Calculated properties

Crystal, Space group, System, Theory, Remark, Result
HfTiW4, F-43m, "Nb_W defect, 25% Nb substitution", r2SCAN, -, electronic DOS in a window of about ±0.4 eV centered on the Fermi energy 0.602 states/eV per atom
D023 zirconium trialuminide, -, "Ga_Al defect (site 2 of 3), 8.33% Ga substitution", r2SCAN, -, electronic DOS in a window of about ±0.4 eV centered on the Fermi energy 0.265 states/eV per atom
N3NbTaV, R3, -, r2SCAN, -, electronic DOS in a window of about ±0.4 eV centered on the Fermi energy 0.098 states/eV per atom
HfO8Ta3, Pmmm, -, LDA, -, electronic DOS in a window of about ±0.4 eV centered on the Fermi energy 0.392 states/eV per atom
CHfSiTi, Pmc21, -, PBE, -, electronic DOS in a window of about ±0.4 eV centered on the Fermi energy 0.368 states/eV per atom
LiGaGe, F-43m, -, optB86b-vdW, -, electronic DOS in a window of about ±0.4 eV centered on the Fermi energy 0.066 states/eV per atom
AlMg4Sb, R-3m, "Pb_Mg defect (10-fold site), substituted fraction x = 1/16", PBE, -, electronic DOS in a window of about ±0.4 eV centered on the Fermi energy 0.250 states/eV per atom
pyrite-type nickel disulfide, -, "Se_S defect, 12.5% Se substitution", WC+SOC, -, electronic DOS in a window of about ±0.4 eV centered on the Fermi energy 0.712 states/eV per atom
Co3Ge2Hf2SiTi, Pm, -, PBEsol, -, electronic DOS in a window of about ±0.4 eV centered on the Fermi energy 0.682 states/eV per atom; spin polarization ratio near the Fermi energy 1.49 %; Ti3Co3Ge2Si–Hf3Co3Ge2Si mixing energy (P3 endmembers as reference) -0.740 meV/atom
tin monoxide, -, "In_Sn defect in a sheet, 25% In substitution", PBEsol, doubtful, electronic DOS in a window of about ±0.4 eV centered on the Fermi energy 0.355 states/eV per atom
GeSiW, Cm, -, optB88-vdW, -, electronic DOS in a window of about ±0.4 eV centered on the Fermi energy 0.191 states/eV per atom
Al2InN2P, P3m1, "C_N defect (next to 3 Al and 1 In), 12.5% C substitution", LDA, -, electronic DOS in a window of about ±0.4 eV centered on the Fermi energy 0.090 states/eV per atom
HfSi4Ti, Amm2, "neutral Ti_Hf defect, 30 atoms/cell", PBEsol, -, electronic DOS in a window of about ±0.4 eV centered on the Fermi energy 0.283 states/eV per atom
TiPtCuAl3, Amm2, -, PBEsol, -, electronic DOS in a window of about ±0.4 eV centered on the Fermi energy 0.488 states/eV per atom
AlB2-type VB2, P6/mmm, -, PBEsol, -, "electronic DOS in a window of about ±0.4 eV centered on the Fermi energy 0.391 states/eV per atom; free-carrier plasma energy averaged over all directions 6.119 eV; in-plane Drude plasma frequency 5.836 eV; c-axis unscreened plasma energy 6.649 eV; bulk resistivity × MFP, directional mean 7.136 10⁻¹⁶ Ω m²; in-plane ρλ product 7.622 10⁻¹⁶ Ω m²"
Ni3PdSi4, Pm, "Cu_Ni defect (site 3 of 3), substituted fraction x = 1/12", PBEsol, -, electronic DOS in a window of about ±0.4 eV centered on the Fermi energy 0.288 states/eV per atom
Si5C, P-6m2, "neutral C vacancy, 36-atom cell", GFN1-xTB (tight binding), -, electronic DOS in a window of about ±0.4 eV centered on the Fermi energy 0.230 states/eV per atom
Ag3Ba2LaO7, Pmmm, "N_O defect (site 1 of 4), 14.3% N substitution", r2SCAN, -, electronic DOS in a window of about ±0.4 eV centered on the Fermi energy 0.416 states/eV per atom
AlAs4Ga3, Pm-3m, -, PBE, doubtful, electronic DOS in a window of about ±0.4 eV centered on the Fermi energy 0.494 states/eV per atom
Laves phase Bi2K, -, "Ge_Bi defect, substituted fraction x = 1/16", r2SCAN, "doubtful: the k-mesh, or the interpolation on it, may be too coarse", electronic DOS in a window of about ±0.4 eV centered on the Fermi energy 0.269 states/eV per atom
BaPPt, P213, "neutral v_P defect, 24 atoms/cell", LDA, -, electronic DOS in a window of about ±0.4 eV centered on the Fermi energy 0.408 states/eV per atom
BaCdFe2O6Sr2, Cm, -, vdW-DF-cx, -, electronic DOS in a window of about ±0.4 eV centered on the Fermi energy 0.354 states/eV per atom; spin polarization ratio near the Fermi energy -52.25 %; largest atomic spin magnetic moment 2.778 μB; Sr3CdFe2O6–Ba3CdFe2O6 mixing energy (C2/m endmembers as reference) 5.560 meV/atom
MgYRu, Cmcm, -, PBE, -, electronic DOS in a window of about ±0.4 eV centered on the Fermi energy 0.922 states/eV per atom
FeNiPt2, R3m, -, PBE, -, electronic DOS in a window of about ±0.4 eV centered on the Fermi energy 1.056 states/eV per atom; spin polarization ratio near the Fermi energy -39.02 %; largest atomic spin magnetic moment 2.882 μB